Simulation summary

Crystal, Case, Method, Remark, Result
hydroxylated (0001) surface of α-Al2O3 with a bridging OH density of 15.3 nm⁻², "W atom (in a molecule with no bond to the surface; bonded to 4 N) of intact adsorbed W(NtBu)2(NMe2)2, coverage 0.73 per nm²", r²SCAN ΔSCF on r²SCAN+rVV10 geometries, not checked against measurements; less sure for a transition metal in a compound, core-level W 4f7/2 binding-energy shift (relative to W bonded to 4 N in gaseous W(NtBu)2(NMe2)2) -0.59 eV; initial-state part of the W 4f7/2 shift (relative to W bonded to 4 N in gaseous W(NtBu)2(NMe2)2) 0.03 eV; final-state (screening) part of the W 4f7/2 shift (relative to W bonded to 4 N in gaseous W(NtBu)2(NMe2)2) -0.62 eV
pristine Mo(110), "W atom (bonded to O and 4 Cl, and to 4 Mo of the surface) of intact adsorbed WOCl4, coverage 0.89 per nm²", r²SCAN ΔSCF on r²SCAN+rVV10 geometries, "not checked against measurements; partly dissociated, with a bond stretched by over 18%; at best metastable, as a reacted form is lower; less sure for a transition metal in a compound", "work-function-corrected W 4f7/2 binding-energy shift (φ of the adsorbate-free surface added) relative to W coordinated by O and 4 Cl in the free WOCl4 molecule -6.49 eV; initial-state part of the W 4f7/2 shift (relative to W bonded to O and 4 Cl in gaseous WOCl4, after adding the adsorbate-free surface's work function) -3.15 eV; final-state (screening) part of the W 4f7/2 shift (relative to W bonded to O and 4 Cl in gaseous WOCl4, after adding the adsorbate-free surface's work function) -3.34 eV"